Q: What does r2SCAN+rVV10 give for C11H10N2O3S in P-1?
A: The electron mass (at 11° from [1−10]) is 1.7 m_e, the electron mass (at 14° from the normal to the ab plane) is 2.1 m_e and the electron mass (at 13° from [110]) is 24 m_e.

Q: What does r2SCAN+U give for Ce7BBr12 in R-3?
A: The electron mass (in the ab plane) is 3.7 m_e and the electron mass (along c) is 1.4 m_e.

Q: What does r²SCAN give for Lu5Re2O12 in C2/m?
A: The electron mass (along b) is 0.46 m_e, the electron mass (at 2° from c) is 1.8 m_e and the electron mass (at 2° from the normal to the bc plane) is 22 m_e.

Q: What does r2SCAN+rVV10 give for GaSbO3 in R-3?
A: The electron mass (in the ab plane) is 0.93 m_e and the electron mass (along c) is 3.2 m_e.

Q: What does r2SCAN+rVV10 give for BaAuCmSe3 in Cmcm?
A: The electron mass (along a) is 0.64 m_e, the electron mass (along c) is 1.4 m_e and the electron mass (along b) is 1.8 m_e.

Q: What does r2SCAN+rVV10 give for ZnIn3AsSe4 in P1?
A: The electron mass (at 5° from [1−10]) is 0.12 m_e and the electron mass (across that direction) is 0.13 m_e.

Q: What does r²SCAN give for Ag5Hg4P8Cl5 in C2/m?
A: The electron mass (along b) is 0.25 m_e, the electron mass (at 6° from the normal to the bc plane) is 0.38 m_e and the electron mass (at 6° from c) is 1.7 m_e.

Q: What does r²SCAN give for Na2MgSi5O12 pyroxene?
A: The electron mass (along b) is 0.46 m_e and the electron mass (across that direction) is 0.45 m_e.

Q: What does r²SCAN give for Y2BeO4 in Pnma?
A: The electron mass (along b) is 0.41 m_e, the electron mass (along c) is 0.65 m_e and the electron mass (along a) is 0.67 m_e.

Task: estimate the r2SCAN+rVV10 result for Cs4H2IBr in P2/m.
Answer: electron mass (at 3° from the normal to the ab plane) 0.49 m_e and electron mass (across that direction) 0.58 m_e

Q: What does r2SCAN+rVV10 give for CsSr2Cl5 in Immm?
A: The electron mass (along a) is 0.64 m_e, the electron mass (along c) is 0.84 m_e and the electron mass (along b) is 0.92 m_e.

Task: estimate the r2SCAN+rVV10 result for Fr2LiBr3 in Cmcm.
Answer: electron mass (along c) 0.32 m_e, electron mass (along a) 0.33 m_e and electron mass (along b) 0.34 m_e

Q: What does r²SCAN give for AgBiSF2 in Cmcm?
A: The electron mass (along a) is 0.39 m_e, the electron mass (along c) is 0.69 m_e and the electron mass (along b) is 0.80 m_e.

Q: What does r2SCAN+rVV10 give for FrTl5Br6 in C2/m?
A: The electron mass (at 7° from c) is 0.45 m_e, the electron mass (along b) is 0.56 m_e and the electron mass (at 7° from the normal to the bc plane) is 0.62 m_e.

Task: estimate the r2SCAN+rVV10 result for LiScP2S6 in P-31c.
Answer: electron mass (in the ab plane) 0.92 m_e and electron mass (along c) 22 m_e

Q: What does r²SCAN give for LaAcN2 in R-3m?
A: The electron mass (in the ab plane) is 0.28 m_e and the electron mass (along c) is 0.27 m_e.

Q: What does r2SCAN+rVV10 give for Li2ZnGeBr6 in P1?
A: The electron mass (at 7° from [111]) is 0.42 m_e, the electron mass (at 19° from [01−1]) is 2.1 m_e and the electron mass (at 10° from [10−1]) is 3.6 m_e.

Q: What does r2SCAN+U give for CoAuO2 in P63/mmc?
A: The electron mass (in the ab plane) is 0.89 m_e and the electron mass (along c) is 0.66 m_e.

Q: What does r2SCAN+rVV10 give for C16H16CuN2S4 in P21/c?
A: The electron mass (along b) is 7.7 m_e and the electron mass (along a) is 18 m_e.

Task: estimate the r2SCAN+U result for UPuCl6 in R-3.
Answer: electron mass (in the ab plane) 9.4 m_e and electron mass (along c) 6.8 m_e

Q: What does r2SCAN+rVV10 give for Ag2CdSnTe4 in I-42m?
A: The electron mass (in the ab plane) is 0.047 m_e and the electron mass (along c) is 0.057 m_e.

Q: What does r2SCAN+U give for MnTiSnO6 in P42nm?
A: The electron mass (in the ab plane) is 0.89 m_e and the electron mass (along c) is 3.0 m_e.

Q: What does r2SCAN+rVV10 give for C7H5Cl2N3 in P-1?
A: The electron mass (at 2° from a) is 3.1 m_e, the electron mass (at 14° from b) is 38 m_e and the electron mass (at 13° from the normal to the ab plane) is 48 m_e.

Task: estimate the r2SCAN+rVV10 result for PtSnF6 in C2/m.
Answer: electron mass (along b) 1.1 m_e, electron mass (at 2° from c) 3.2 m_e and electron mass (at 2° from the normal to the bc plane) 30 m_e

Q: What does r2SCAN+U+rVV10 give for ZrTiBr4 in Cm?
A: The electron mass (along b) is 2.1 m_e and the electron mass (along c) is 19 m_e.

Q: What does r2SCAN+rVV10 give for alphaII-vanadium oxyphosphate?
A: The electron mass (in the ab plane) is 2.4 m_e and the electron mass (along c) is 6.5 m_e.

Q: What does r²SCAN give for Rb2K3TlF6 in C2/m?
A: The electron mass (along b) is 0.36 m_e.

Task: estimate the r2SCAN+rVV10 result for C15H12N4O4S in P-1.
Answer: electron mass (at 10° from [011]) 24 m_e

Q: What does r²SCAN give for Cs2Mo3O10 in C2/c?
A: The electron mass (along c) is 3.0 m_e.

Task: estimate the r2SCAN+rVV10 result for C8H6Br4 in P-1.
Answer: electron mass (at 13° from [10−1]) 2.4 m_e, electron mass (at 26° from [111]) 4.3 m_e and electron mass (at 22° from the normal to the ac plane) 5.5 m_e

Q: What does r2SCAN+rVV10 give for C16H22Br2N2 in P-1?
A: The electron mass (at 6° from a) is 4.0 m_e, the electron mass (at 16° from the normal to the ab plane) is 13 m_e and the electron mass (at 2° from the normal to the ac plane) is 22 m_e.

Q: What does r2SCAN+rVV10 give for ordered Rb0.5Li1.5Te in C2/m?
A: The electron mass (along b) is 1.1 m_e, the electron mass (at 9° from a) is 1.2 m_e and the electron mass (at 9° from the normal to the ab plane) is 5.5 m_e.